* amorphous mixed oxide of indium, gallium and zinc in the atomic proportions 4:1:1, In atom (bonded to 6 O; 2.35 Å from the defect) at an O vacancy holding one H (charge -1; as H on metal; the missing O was bonded to 2 In and 2 Ga; nearest metals Ga at 1.8 Å, Ga at 2.2 Å, In at 2.3 Å, In at 2.3 Å and Ga at 3.4 Å): LAK on r²SCAN geometries (remark: such values missed their lab check, which had only other elements; a learned potential made the glass; the structure isn't a minimum in HSE06; it may ionize in a larger cell; metals trap two of the electrons, and in HSE06 such forms are almost never as stable as charge +1) quadrupole coupling C_Q of ¹¹⁵In -68 MHz
* monoclinic HfO2 (P21/c), vacancy of Hf, charge -1, spin 1/2, about C1 symmetry, nucleus: O with 3 Hf at 2.06 to 2.09 Å, 2.89 Å from the atom with the most spin: HSE06 hybrid DFT (remark: the state is in doubt) principal ¹⁷O hyperfine value (smallest in size) -1.12 MHz, principal ¹⁷O hyperfine value (middle in size) -1.16 MHz, principal ¹⁷O hyperfine value (largest in size) -8.63 MHz, core-polarization part of the isotropic ¹⁷O hyperfine coupling 1.83 MHz
* WCl3⁺ + NH2 dissociation channel of isolated WCl3(NH2)⁺: ωB97M-V//ωB97X-D3(BJ) (remark: not checked against measurements; a ground state's spin is unsure) dissociation energy at 0 K 4.43 eV
* Se_i (intralayer) in free-standing monolayer 2H-MoSe2: HSE06 hybrid DFT (remark: the same atoms are lower as another defect; such sites, shapes and spins missed their lab check) net spin moment (charge +2) 0.0 μB, net spin moment (charge +1) 1 μB